First-principles data

| Compound | Space group | Case | Theory | Remark | Result |
|---|---|---|---|---|---|
| ε-HfH2 | I4/mmm | r2SCAN structure | r²SCAN with spin–orbit coupling | - | G/A (ballistic) across (001) 0.339 ×10¹⁵ S/m²; G/A (ballistic) across (100) 0.331 ×10¹⁵ S/m²; G/A (ballistic) across (110) 0.314 ×10¹⁵ S/m²; G/A (ballistic) across (101) 0.335 ×10¹⁵ S/m²; G/A (ballistic) across (111) 0.331 ×10¹⁵ S/m² |
| intermetallic AuGa | Pnma, orthorhombic | r2SCAN structure, axes b < a < c | r²SCAN with spin–orbit coupling | - | G/A (ballistic) across (001) 0.417 ×10¹⁵ S/m²; G/A (ballistic) across (100) 0.660 ×10¹⁵ S/m²; G/A (ballistic) across (010) 0.476 ×10¹⁵ S/m²; G/A (ballistic) across (110) 0.563 ×10¹⁵ S/m²; G/A (ballistic) across (101) 0.587 ×10¹⁵ S/m²; G/A (ballistic) across (011) 0.484 ×10¹⁵ S/m² |
| epsilon-Au3In | - | with the a axis shorter than b | RPBE | not checked against measurements | G/A (ballistic) across (001) 0.686 ×10¹⁵ S/m²; G/A (ballistic) across (100) 0.823 ×10¹⁵ S/m²; G/A (ballistic) across (010) 0.790 ×10¹⁵ S/m²; G/A (ballistic) across (110) 0.835 ×10¹⁵ S/m²; G/A (ballistic) across (101) 0.783 ×10¹⁵ S/m²; G/A (ballistic) across (011) 0.741 ×10¹⁵ S/m² |
| S-Al2CuMg | - | - | HSE06 | not checked against measurements | G/A (ballistic) across (001) 0.661 ×10¹⁵ S/m²; G/A (ballistic) across (100) 0.622 ×10¹⁵ S/m²; G/A (ballistic) across (010) 0.492 ×10¹⁵ S/m²; G/A (ballistic) across (110) 0.620 ×10¹⁵ S/m²; G/A (ballistic) across (101) 0.668 ×10¹⁵ S/m²; G/A (ballistic) across (011) 0.635 ×10¹⁵ S/m² |
| intermetallic LiRhSn4 | I4/mcm, tetragonal | r2SCAN structure | LAK | - | G/A (ballistic) across (001) 0.302 ×10¹⁵ S/m²; G/A (ballistic) across (100) 0.137 ×10¹⁵ S/m²; G/A (ballistic) across (110) 0.137 ×10¹⁵ S/m²; G/A (ballistic) across (101) 0.213 ×10¹⁵ S/m²; G/A (ballistic) across (111) 0.191 ×10¹⁵ S/m² |
| SrAlGe | P-6m2 | r2SCAN structure | r2SCAN | the lattice has imaginary phonons at 295 K in one or more functionals | G/A (ballistic) across (0001) 0.296 ×10¹⁵ S/m²; G/A (ballistic) across (10-10) 0.414 ×10¹⁵ S/m²; G/A (ballistic) across (11-20) 0.411 ×10¹⁵ S/m²; G/A (ballistic) across (10-11) 0.382 ×10¹⁵ S/m² |
| CsCl-type LiAg | Pm-3m, cubic | - | r2SCAN | not checked against measurements | G/A (ballistic) across (001) 0.769 ×10¹⁵ S/m²; G/A (ballistic) across (110) 0.745 ×10¹⁵ S/m²; G/A (ballistic) across (111) 0.804 ×10¹⁵ S/m²; ballistic conductance per area, mean over all planes 0.772 ×10¹⁵ S/m² |
| lithium strontium antimonide (Li4Sr3Sb4) | Immm, orthorhombic | r2SCAN structure, axes a < b < c | r²SCAN with spin–orbit coupling | without dispersion, so weakly bound layers or chains may lie too far apart | G/A (ballistic) across (111) 0.0597 ×10¹⁵ S/m² |
| intermetallic LaAu | Pnma, orthorhombic | r2SCAN structure, axes b < c < a | HSE06 | - | G/A (ballistic) across (001) 0.292 ×10¹⁵ S/m²; G/A (ballistic) across (100) 0.260 ×10¹⁵ S/m²; G/A (ballistic) across (010) 0.252 ×10¹⁵ S/m²; G/A (ballistic) across (110) 0.260 ×10¹⁵ S/m²; G/A (ballistic) across (101) 0.296 ×10¹⁵ S/m²; G/A (ballistic) across (011) 0.268 ×10¹⁵ S/m² |
| intermetallic LaNiIn4 | Cmcm, orthorhombic | r2SCAN structure, axes a < c < b | HSE06 | - | G/A (ballistic) across (001) 0.397 ×10¹⁵ S/m²; G/A (ballistic) across (100) 0.442 ×10¹⁵ S/m²; G/A (ballistic) across (010) 0.298 ×10¹⁵ S/m²; G/A (ballistic) across (110) 0.433 ×10¹⁵ S/m²; G/A (ballistic) across (101) 0.424 ×10¹⁵ S/m²; G/A (ballistic) across (011) 0.379 ×10¹⁵ S/m² |
| V3PN | Cmcm | r2SCAN structure, axes a < c < b | HSE06 | - | G/A (ballistic) across (001) 0.520 ×10¹⁵ S/m²; G/A (ballistic) across (100) 0.644 ×10¹⁵ S/m²; G/A (ballistic) across (010) 0.429 ×10¹⁵ S/m²; G/A (ballistic) across (110) 0.622 ×10¹⁵ S/m²; G/A (ballistic) across (101) 0.620 ×10¹⁵ S/m²; G/A (ballistic) across (011) 0.499 ×10¹⁵ S/m² |
| α-ZrSi | Pnma, orthorhombic | r2SCAN structure, axes b < c < a | r²SCAN with spin–orbit coupling | - | G/A (ballistic) across (001) 0.220 ×10¹⁵ S/m²; G/A (ballistic) across (100) 0.236 ×10¹⁵ S/m²; G/A (ballistic) across (010) 0.241 ×10¹⁵ S/m²; G/A (ballistic) across (110) 0.237 ×10¹⁵ S/m²; G/A (ballistic) across (101) 0.233 ×10¹⁵ S/m²; G/A (ballistic) across (011) 0.239 ×10¹⁵ S/m² |